formula  case  method  remark  Hirshfeld charge on the Co atom [e]  Hirshfeld spin population on the Co atom
gaseous CoCp(CO)(NCMe)⁻  doublet, in loosely held pieces, anion of: (acetonitrile)(carbonyl)(cyclopentadienyl)cobalt  ωB97X-D3(BJ)  -  -0.07  1.31
gaseous CoH(cod)⁺  doublet, rearranged, cation of: (1,5-cyclooctadiene)hydridocobalt  ωB97X-D3(BJ)  a ground state's spin is unsure  0.47  1.47